DFT results

Crystal, Space group, Theory, "Calculated smallest direct band-gap energy Eg,dir [eV]"
Ba2Co(OH)6, P21/c, HSE06 hybrid DFT, 4.76